Computed values

- Na3Gd(CO3)3 (space group Ama2), at 300 K: r2SCAN lattice thermal conductivity within one 100 nm grain (a) 1.2 W/(m K), lattice thermal conductivity within one 100 nm grain (b) 1.1 W/(m K), lattice thermal conductivity within one 100 nm grain (c) 1.0 W/(m K)
- β-copper pyrovanadate (space group C2/c, No. 15), at 300 K: r2SCAN lattice thermal conductivity within one 100 nm grain (a) 1.6 W/(m K), lattice thermal conductivity within one 100 nm grain (b) 2.3 W/(m K), lattice thermal conductivity within one 100 nm grain (c) 2.8 W/(m K)